Within transition-state theory on HSE06-D3(BJ)//r2SCAN+rVV10, (cyclopentadienyl)tris(dimethylamido)zirconium adsorbed on a full inhibitor layer of (dimethylamino)trimethylsilane (bound by SiMe3(NMe2) + H* → SiC3H9* + C2H7N; 2.8 per nm²), less one molecule per cell, on a-SiO₂ (4.1 OH/nm²) (A = 1.45 nm² per cell) (remark: not checked against measurements; one patch of a glass that a learned potential made; the slab has a lower form; with estimated vibrations) is found to have a k_B T² d ln k_des/dT for molecular desorption at 250 °C of 0.74 eV, a decadic logarithm of the molecular desorption rate constant in s⁻¹ at 150 °C of 10.2, a decadic logarithm of the molecular desorption rate constant in s⁻¹ at 250 °C of 11.9 and a decadic logarithm of the molecular desorption rate constant in s⁻¹ at 350 °C of 13.0.